## H-terminated Si(100)-(2×1), one H per dimer atom, etch step (*Ge)2(*SiH)SiF + HF(g) → (*Ge)2SiF2 + *SiH2 (HF breaking the Si-Si dimer bond; Ge in place of two of the site's Si neighbours), 1.18 nm² cell
ωB97M-V//r2SCAN+rVV10 results
remark: not checked against measurements
binding energy of the reactant on the surface before reaction (negative if bound): -0.36 eV
reaction energy referenced to the separated reactants: -1.65 eV

## α-cristobalite SiO2(101) with 4.9 single silanols per nm², reaction O-Si(OEt)3* + H → O-Si(OEt)2(OCHMe)* + H2 (hydrogen abstraction by a radical; following O-H* + Si(OEt)4 → O-Si(OEt)3* + EtOH; the grafted Si is bonded to one O of the surface), 1.63 nm² cell
HSE06-D3(BJ)//r2SCAN+rVV10 with a CCSD(T) cluster correction results
remark: not checked against measurements; no other adsorption site was searched
reactant Ead (negative for exothermic adsorption): 0.06 eV